## Al2AsIn2N2P in P1, no. 1
SCAN+rVV10 results
V/N: 17.3 Å³ per atom